First-principles data

| Compound | Space group | Case | Theory | Result |
|---|---|---|---|---|
| Pb2CdBeSe4 | P3m1 | - | PBE0 | computed smallest direct gap 2.257 eV |
| tetragonal Hf1 Ni2 Si2 | I4/mmm | +1.5% axial strain in the [100] direction | PET-OMat-S (machine-learned potential) | volume 13.6 Å³/atom |